DFT results

r2SCAN+rVV10 run on tetragonal ordered In0.75Ga0.25N [I-42m, no. 121], (110) facet finished: surface energy = 1.82 J/m²
RPBE run on Ba8As3Te3 [R3], (21-31) surface finished: adsorption energy of N by RPBE = -0.01 eV
r²SCAN run on tetragonal PrCuAl3 [I4mm, no. 107], H in an interstitial position (H_{i}) (remark: 4f moments left out) finished: binding energy of one added H atom = -0.24 eV, volume that one added H atom takes up = 1.8 Å³, change of the cell's net moment with one H atom added = 0.00 μB
r²SCAN run on K3B6O10Br [R3m] finished: net moment = 0.00 μB per atom